First-principles data

wurtzite AlN co-doped with Li (2.08% of cation sites) and Ti (4.17% of cation sites) (zero external stress, random alloy modelled by one Al45Ti2LiN48 SQS) was studied in HSE06 (remark: the same calculation in r2SCAN+rVV10 missed its lab check), where its optical dielectric constant normal to the c-axis equals 4.28 and its electronic contribution-only relative permittivity ε∞,33, 3 ∥ c equals 4.50.
Bis(2,4-dimethylpentadienyl)ruthenium adsorbed on a full inhibitor layer of bis(dimethylamino)dimethylsilane (bound by SiMe2(NMe2)2 + H* → SiC4H12N* + C2H7N; 0.7 per nm²) on methylated amorphous SiO2 with 2.8 Si-CH3/nm² and 1.4 OH/nm² (model of SiOCH) (1.45 nm² surface unit cell, gas-phase pressure of 10 Pa) was studied in transition-state theory on ωB97M-V//r2SCAN+rVV10 (remark: not checked against measurements; one patch of a glass that a learned potential made; the slab may have a lower form; with estimated vibrations), where its log10(θ) at adsorption-desorption equilibrium for the intact molecule, 250 °C, reactions ignored equals -7.9.
Within r2SCAN+rVV10, Sn-substituted ZrO2 (monoclinic, P21/c) with a Sn cation fraction of 37.5% (zero external stress, random alloy modelled by one Zr20Sn12O64 SQS) (remark: the monoclinic phase is strongly distorted) is found to have a monoclinic β angle of 95.4 degrees and a cell volume normalized per cation site of 35.39 Å3.
Within r2SCAN+rVV10, the band of the Mo-Cl stretch of Cl bonded to Mo (mixed with the skeletal bend at Mo bonded to Cl and three O; one mode per cell) at the reacting site after the step O-H* + MoO2Cl2 → O-MoO2Cl* + HCl on Ge(100)-(2×1):H,OH (one of each per dimer, OH at the same end of every dimer in a row) (slab model with a cell area of 1.3 nm²) (remark: the product may have lower forms) is found to have a harmonic vibrational wavenumber ν̃ of 418 cm-1 and a harmonic frequency ω of the deuterated analog (D for H) of 418 cm-1.
Within r2SCAN+rVV10, Ir/1H-WS2 monolayer with one upper-face S monovacancy (one Ir atom, no substrate) (remark: not checked against measurements; from below, a trap on the path costs more to leave) is found to have a top-to-bottom penetration barrier (Eb) from the as-landed adsorbed state of 4.88 eV and a permeation barrier through the sheet from the lower side, relative to the adsorption site where the atom lands of 2.26 eV.
Within r2SCAN + T-matrix and Boltzmann transport, V on Mg's site in MgO (space group Fm-3m) (neutral, 3 unpaired electrons) (remark: this method missed its lab check; leaves out scattering by the defect's spin or reorientation) is found to have a n_defect for a 10% reduction in κL at 300 K of 1e+20 per cm³.
Sc substituting for Al at the Σ5 (310)[001] symmetric tilt grain boundary in L1_2-Al3Sc (Γ = 1/1.06 nm⁻² (antisite atoms)) was studied in r2SCAN (remark: not checked against measurements), where its solute segregation energy to the energetically preferred site from a substitutional site in bulk Al3Sc (negative if bound) equals -1.28 eV.
the reaction MoO(CH3)F3* + H* → MoOF3* + CH4* on the Mo(110) surface was studied in RPBE//rev-vdW-DF2 (remark: this method puts whole depositions too far uphill), where its ΔrE for separately adsorbed species equals -0.54 eV.